BiMg2GaS5 (P3m1), gap: HSE06, wavelength: 500, thickness: 500
functional: r²SCAN with independent particles and HSE06's gap
absorption coefficient at 500 nm: 1.03 per μm
theoretical maximum solar cell efficiency for a film 500 nm thick: 13.7 %
electronic contribution to the relative permittivity at the independent-particle level: 6.76